DFT results

Task: estimate the HSE06 on r2SCAN geometries result for an In atom (bonded to 5 O; 3.58 Å from the defect) at interstitial H (charge -1; as H on metal; nearest metals Zn at 1.6 Å, Ga at 1.7 Å, Ga at 3.5 Å, In at 3.5 Å and In at 3.6 Å) in amorphous oxide with a metal composition of In:Ga:Zn = 1:1:2 (remark: such values missed their lab check, which had only other elements; a learned potential made the glass; usually not the lowest form at this charge).
Answer: C_Q(¹¹⁵In) 212 MHz